First-principles data

HSE06 gives KNa2Au3C6 (C2/m, no. 12) (remark: doubtful: it includes the strain energy of another functional's geometry) a mixing energy relative to NaAuC2 and KAuC2 in the P4/mmm structure of 15.21 meV/atom.